Calculated properties

DD-r2SCAN run on cubic Y2O3 [Ia-3], Ge on Y's site, on the Y site with 6 O neighbours at a mean 2.28 Å, net spin 1 μB at charge 0 and 0 μB at charge -1 (remark: one charge is never the lowest (negative U); the host also self-traps holes; such values missed their lab check) finished: vertical transition energy for radiative hole capture, initial charge state -1 = 2.39 eV, vertical photoionization energy for hole emission from charge state 0 = 5.63 eV
DD-r2SCAN run on beta-gallia, defect pair of sulfur on the oxygen site and a gallium monovacancy (SO–VGa), on the Ga site with 4 O neighbours at a mean 1.84 Å and the O site with 4 Ga neighbours at a mean 2.01 Å, net spin 1 μB at charge +2 and 0 μB at charge +1, in a metastable form at charge +2 and +1 (remark: it has rearranged away from the named sites; one charge is never the lowest (negative U); the same atoms are lower as another defect; such values missed their lab check) finished: classical (Franck-Condon) emission energy for radiative electron capture at charge +2 = 1.73 eV, vertical optical transition energy for electron ionization at q = +1 = 4.46 eV
HISS run on baddeleyite-type hafnium dioxide, defect pair of nitrogen on the oxygen site and nitrogen on the oxygen site (NO–NO), on the O site with 3 Hf neighbours at a mean 2.08 Å and the O site with 3 Hf neighbours at a mean 2.08 Å, net spin 1 μB at charge +1 and 0 μB at charge 0 (remark: it has rearranged away from the named sites; one charge is never the lowest (negative U); the host also self-traps holes; such values missed their lab check) finished: vertical transition energy for radiative hole capture, initial charge state 0 = 1.98 eV, vertical photoionization energy for hole emission from charge state +1 = 4.87 eV
r²SCAN run on monoclinic zirconium oxide [P21/c], arsenic on the oxygen site (AsO), on the O site with 3 Zr neighbours at a mean 2.09 Å, net spin 0 μB at charge +7 and 1 μB at charge +6 (remark: it has rearranged away from the named sites; one charge is never the lowest (negative U); an unsure charge correction; such energies were too low in their lab check) finished: classical (Franck-Condon) emission energy for radiative electron capture at charge +7 = 0.75 eV
r²SCAN run on α-aluminium oxide [R-3c], defect pair of nitrogen on the oxygen site and an oxygen monovacancy (NO–VO), net spin 1 μB at charge +2 and 0 μB at charge +1, in a metastable form at charge +1 (remark: such energies were too low in their lab check) finished: classical (Franck-Condon) emission energy for radiative electron capture at charge +2 = 4.36 eV, vertical photoionization energy for hole emission from charge state +2 = 2.79 eV
r²SCAN run on 4H-silicon carbide [P63mc], defect pair of beryllium on the silicon site and titanium on the silicon site (BeSi–TiSi), on the hexagonal site of Si and the quasi-cubic site of Si, net spin 2 μB at charge 0 and 1 μB at charge -1 (remark: the spin is unsure; such energies were too low in their lab check) finished: classical (Franck-Condon) emission energy for radiative electron capture at charge 0 = 2.05 eV, vertical photoionization energy for hole emission from charge state 0 = 0.56 eV
HISS run on silicon (Si), defect pair of germanium on a lattice site and carbon in an interstitial position (Ge_Si–C_i), net spin 0 μB at charge 0 and 1 μB at charge -1 (remark: such values missed their lab check) finished: classical (Franck-Condon) emission energy for radiative electron capture at charge 0 = 0.08 eV, vertical optical transition energy for electron ionization at q = -1 = 0.35 eV, vertical transition energy for radiative hole capture, initial charge state -1 = 1.08 eV, vertical photoionization energy for hole emission from charge state 0 = 1.34 eV